Y6RuAg5 [Cmmm] / r²SCAN / reflectivity at 450 nm 43 % / reflectivity at 550 nm 44 % / reflectivity at 633 nm 49 % / reflectivity at 650 nm 49 %